the gas-phase addition MoO2Br2 + SiH4 → MoO(SiH3)(OH)Br2
functional: PW6B95-D3(BJ)//ωB97X-D3(BJ)
remark: not checked against measurements
activation enthalpy ΔH‡ at 298 K for the singlet pathway from isolated reactants: 167.1 kJ mol⁻¹

amorphous indium gallium zinc oxide with an atomic ratio of In:Ga:Zn = 1:1:4, O atom (bonded to 4 Zn; 2.82 Å from the defect) at interstitial H (charge -1; as H on metal; nearest metals Zn at 1.6 Å, Zn at 1.9 Å, Zn at 2.6 Å, Zn at 2.8 Å and Zn at 2.9 Å)
functional: LAK on r²SCAN geometries
remark: such values missed their lab check; a learned potential made the glass; usually not the lowest form at this charge; includes a lasting rearrangement of the glass
¹⁷O QCC (C_Q): -1.65 MHz

pseudomorphic Pt on TiN(111) with 1 ML O in place of the next N layer
functional: r²SCAN+rVV10
ε∥ vs. own fcc (111) (+ tensile, − compressive): 7.6 %

gas-phase reaction SiMe3(NEt2) + NH3 → SiMe2(NH2)(NEt2) + CH4
functional: PBE0-D3(BJ)
ΔrH(298 K): -61.8 kJ mol⁻¹
reaction entropy at a temperature of 298 K and a pressure of 1 bar: -11 J/(mol K)